First-principles data

film of orthorhombic PtSi(011) on cubic InP(110) / r²SCAN+rVV10 / shortest distance across 2.23 Å / interface dipole 0.33 eV
film of body-centered tetragonal In(101) on β-NaN$_3$(01-12) / r²SCAN+rVV10 / shortest distance across 2.86 Å / interface dipole 0.68 eV
film of orthorhombic Ag$_3$Sn(001) on skutterudite CoSb$_3$(110) / r²SCAN+rVV10 / shortest distance across 2.46 Å
film of perovskite Ti$_3$AlC(100) on cubic ZnSe(110) / r²SCAN+rVV10 / shortest distance across 2.22 Å / interface dipole 0.43 eV